Computed values

## Pd3Ni3GeSi2 (space group P-6), +1.6% biaxial strain in the (0001) plane
r²SCAN results
calculated band gap Eg: 0.00 eV

## ordered As2S1.5Se1.5 (space group No. 8), under biaxial strain of -2.25% in the (100) plane
PBE+D3(BJ) results
calculated band gap Eg: 0.57 eV
measured: unstrained As2S1.5Se1.5 (amorphous): optical gap 2.0 eV

## SrGeS2 (space group No. 26)
PBE0@PBE results
calculated band gap Eg: 1.86 eV

## B-Nb2O5 (space group No. 15)
PBE0@PBE results
calculated band gap Eg: 5.27 eV
measured: Nb2O5 (phase not stated): band gap 3.4 eV (approximate)

## BaH2 (space group P-62m)
WC results
calculated band gap Eg: 3.00 eV

## Ba3ZnP2S (space group No. 123)
HSE06@PBE results
calculated band gap Eg: 0.99 eV

## MoWO5 (space group I4mm), at 3 GPa
PBE+SOC results
calculated band gap Eg: 0.00 eV

## In5GaAs6 (space group No. 115)
PBE0 results
calculated band gap Eg: 1.14 eV